With LAK + Landauer transport, we obtain for Ni substituting for Si at the (111) twin boundary in MnP-type NiSi (0.88 solute atoms per nm²) (remark: the same calculation in r2SCAN missed its lab check on pure metals' clean boundaries; may not be converged) an additional specific resistance due to the solute of -0.040 fΩ m², a resistance–area product (RA) of 1.58 fΩ m², an average probability of electron reflection of 49.0 % and a G/A (Landauer) of 0.3097 ×10¹⁵ S/m².

Calculations on SiF4 on bare C54-phase TiSi2(001) (0.64 intact molecules per nm²) with rev-vdW-DF2 (remark: the thin slab distorts; the surface is metastable, as it has a lower form; a bond of the surface opens) yield a shortest F(adsorbate)-Ti(surface) bond length of 2.02 angstrom.

With ωB97M-V//ωB97X-D3(BJ), we obtain for the gas-phase dissociation Si(nPr)Cl2⁻ → Si(nPr)Cl + Cl⁻ (remark: not checked against measurements) a ΔE of dissociation at 0 K of 2.01 eV.

With optB88-vdW//rev-vdW-DF2, we obtain for the reaction CH3O* → HCHO* + H* on Cu(111) (remark: the same calculation in rev-vdW-DF2 missed its lab check) an Ea from the adsorbed reactant of 1.33 eV.

Calculations on the reaction Si-O + HF → Si-F + H-O of one molecule with one Si-O bond in ordinary-density a-SiO2 constructed with a bond-switching algorithm (at a representative 1.61 Å Si–O bond, attacked Si coordinated by 4 O, leaving O by 2 Si, Si–O–Si angle 141°, before adsorption of the molecule) with r2SCAN+rVV10 (remark: the glass is a bond-switching model) yield a net atomic charge on the attacked Si (Bader) of 3.26 e and a Bader charge on the leaving O atom of -1.63 e.

Calculations on the reaction AlMe3 → C3H8Al* + H* (by C-H scission; AlMe3 = trimethylaluminium) on Cu2O(100) with a bridging OH density of 5.6 nm⁻², as a model of the native oxide on Cu (1.43 nm² supercell) with optB88-vdW//r2SCAN+rVV10 (remark: not checked against measurements) yield a reaction energy from the separated reactants to the adsorbed products of -0.77 eV.

With r2SCAN-D4//ωB97X-D3(BJ), we obtain for the gas-phase dissociative electron attachment e⁻ + InMe2(OtBu) → InMe(OtBu)⁻ + CH3 (remark: not checked against measurements) a thermochemical reaction threshold ΔE(0 K) of 0.65 eV.

Calculations on gaseous GaCl3(C2H4) (name: trichloro(ethylene)gallium) with r2SCAN-D4//ωB97X-D3(BJ) (remark: not checked against measurements) yield an IE_v of 10.42 eV, an adiabatic electron affinity of 2.26 eV and a VDE of the anion of 3.43 eV.

With scalar-relativistic r2SCAN, we obtain for the Li–Cl pair (neutral atoms, isolated) (lowest-energy state found, ratio of the interatomic potential to the unscreened nuclear repulsion) (remark: not checked against measurements) a screening function φ(0.6 Å) of 0.0795, a screening function φ(0.7 Å) of 0.0587, a screening function φ(0.8 Å) of 0.0456, a screening function φ(0.9 Å) of 0.0359, a screening function φ(1 Å) of 0.0268 and a screening function φ(1.1 Å) of 0.0181.

With rev-vdW-DF2//r2SCAN+rVV10, we obtain for SiCl4 on fluorinated m-ZrO2(001) (7.5 bridging F/nm²) (coverage 0.93 per nm², reacted: split into SiCl3 (on O and Zr) and Cl (on Zr), 1 Si-Cl bond opened) (remark: not checked against measurements; other products may be lower) a reactive chemisorption energy, gas-phase reference (negative = exothermic) of -1.23 eV.

With optB88-vdW on rev-vdW-DF2 geometries, we obtain for an ordered monolayer of the silanetriol C6H8O3Si (O-H* + R-Si(OH)3 → O-Si(OH)2R* + H2O, R = phenyl) on (0001)-oriented α-Al2O3 with a hydroxylated surface (15.3 bridging OH sites/nm²) (packing density 5.11 molecules/nm², 2 per supercell) (remark: not checked against measurements; the silanes aren't cross-linked) a monolayer formation energy per molecule from the uncoated substrate and the vapor (negative values favorable) of 0.08 eV.

Calculations on gaseous Ni(CO) (name: carbonylnickel) with binary-encounter-Bethe (BEB) theory on Hartree-Fock orbitals with an ωB97M-V threshold (remark: not checked against measurements; its ionization threshold is unsure; Hartree-Fock's electronic state may differ from DFT's) yield an electron-impact ionisation rate coefficient for Maxwellian electrons at kT = 2 eV of 2.8e-16 m³/s, an electron-impact ionisation rate coefficient for Maxwellian electrons at kT = 3 eV of 1.6e-15 m³/s, an electron-impact ionisation rate coefficient for Maxwellian electrons at kT = 5 eV of 8.6e-15 m³/s and an electron-impact ionisation rate coefficient for Maxwellian electrons at kT = 10 eV of 4.1e-14 m³/s.

With harmonic transition-state theory on r2SCAN+rVV10//rev-vdW-DF2, we obtain for the reaction MoH2Cp2* + O* → MoH2(Cp)* + cyclo[CH(O)CHCHCHCH]* on Mo(110) precovered with 6.8 O per nm² (surface cell area 1.75 nm²) (remark: the same calculation in rev-vdW-DF2 missed its lab check on clean surfaces' barriers; the saddle has no imaginary mode on a rigid slab; the barrier may be too low, as DFT didn't follow the whole path; DFT didn't follow the whole path; may be too fast, as any rise to the separated fragments isn't counted) a log10 of the forward rate coefficient in s⁻¹ per surface site at 200 °C, for unit coverages of the reactants of -1.5, a log10 of the forward rate coefficient in s⁻¹ per surface site at 300 °C, for unit coverages of the reactants of 1.0 and a log10 of the forward rate coefficient in s⁻¹ per surface site at 400 °C, for unit coverages of the reactants of 2.9.

With PBEsol + Landauer transport, we obtain for the L12 Al3Sc(111) / 8.1 Si atoms per nm² / L12 Al3Sc(111) junction (listed from the bottom up, close-packed rows parallel, the two leads twinned) (remark: the same calculation in r2SCAN missed its lab check on sharp joins of pure metals; an idealized interface) a resistance–area product (RA) of 0.987 fΩ m², an average probability of electron reflection of 34.8 % and a G/A (Landauer) of 0.3528 ×10¹⁵ S/m².

Calculations on the reaction CH3NH* → CH3* + NH* on Al/Ir-terminated IrAl(110) with RPBE//rev-vdW-DF2 (remark: not checked against measurements) yield a reaction energy relative to isolated adsorbed species, without coadsorbate interactions of 0.01 eV.

Calculations on a Mo atom (in Cl3MoO; bonded to O and 3 Cl, and to 2 Ru of the surface) of the adsorbed product of the step MoOCl4 → MoOCl3* + Cl* on pristine ruthenium (0001) substrate (θ = 0.99 nm⁻²) with RPBE ΔSCF on r2SCAN+rVV10 geometries (remark: not checked against measurements; the product may have lower forms; less sure for a transition metal in a compound) yield an EB(Mo 3d5/2) + φ(adsorbate-free surface) − EB(Mo 3d5/2 of gaseous MoOCl4, site bonded to O and 4 Cl) of -6.02 eV.

With ωB97M-V//ωB97X-D3(BJ), we obtain for the gas-phase electron-impact dissociative ionization e + HfCl4(NH3) → HfCl3(NH3)⁺ + Cl + 2e (remark: not checked against measurements) a thermochemical reaction threshold ΔE(0 K) of 11.04 eV.

With RPBE on r2SCAN+rVV10 geometries, we obtain for single Zr atom on freestanding pristine monolayer GaS (remark: not checked against measurements; the atom pulls one of the sheet's from its place; a trap on the path costs more to leave; assumes that the spin changes freely) a penetration barrier through the sheet from the landing site of 1.15 eV.

Calculations on the reaction NH3(g) → NH2* + H* (dissociative adsorption) at neighbouring atoms of two dimers in one row (bare Si and bare Si) on Si(001)-(2×1):H surface, apart from the reacting sites (2.36 nm² surface cell) with transition-state theory on rev-vdW-DF2//r2SCAN+rVV10 (remark: r2SCAN+rVV10 missed its lab check on barriers) yield a log10 of the rate constant in s⁻¹ from the adsorbed state at 400 °C of 10.8, a log10 of the rate constant in s⁻¹ from the adsorbed state at 600 °C of 11.3, a log10 of the rate constant in s⁻¹ from the adsorbed state at 800 °C of 11.5 and a log10 of the rate constant in s⁻¹ from the adsorbed state at 1000 °C of 11.7.

With transition-state theory on r2SCAN+rVV10 (no better than guessing on published processes), we obtain for the initial uptake of (diisopropylamino)silane after the inhibitor butanethiol (100 Pa; a layer with a one-molecule gap in each cell wherever it stays) on bare Cu(111) versus methylated amorphous SiO2 (a model of SiOCH), with 2.8 Si-CH3 and 1.4 OH per nm² (precursor at 10 Pa) (remark: this method missed its lab check on sticking probabilities; first steps on ideal surfaces, not a film's selectivity; one patch of a glass that a learned potential made; the slab may have a lower form; this approach missed its lab check on selectivity; uptake on Cu(111) may be too high) a log10 of the ratio of the uptake rate on Cu(111) to that on SiOCH at 150 °C of -16.3 and a log10 of the ratio of the uptake rate on Cu(111) to that on SiOCH at 250 °C of -12.9.

With B2GP-PLYP-D3(BJ)//ωB97X-D3(BJ), we obtain for the gas-phase dissociative ionization e⁻ + Ir(MeCp)(C2H4) → Ir(MeCp) + C2H4⁺ + 2 e⁻ (remark: not checked against measurements) a thermochemical reaction threshold ΔE(0 K) of 13.53 eV.

Calculations on oxygen vacancy near the Al2O3/Si(001) interface (6.7 Å into the amorphous Al2O3 from interface 1, the upper (001) face of Si against Al2O3, at a site bonded to 3 Al, Fermi level at the VBM of Si, against O2 molecules) with HSE06 (remark: one site in one model; includes a wider rearrangement of the stack; not converged with the cell's size; not checked against measurements) yield a defect formation energy in charge state +1 of 5.11 eV.

With scalar-relativistic CCSD(T), we obtain for the S–Cu pair (neutral atoms, isolated) (head-on impact, CM-frame energies, lowest electronic state obtained) (remark: not checked against measurements) a distance of closest approach at 1000 eV of 0.4805 angstrom.

Calculations on oxygen vacancy near the HfO2/Si(001) interface (0.3 Å into the amorphous HfO2 from interface 1, the upper (001) face of Si against HfO2, at a site bonded to 1 Hf + 2 Si, Fermi level at the VBM of Si, against O2 molecules) with HSE06 (remark: one site in one model; the defect moves or rebonds away from this site; a nearby site is lower; not checked against measurements) yield a defect formation energy in charge state 0 of 4.76 eV.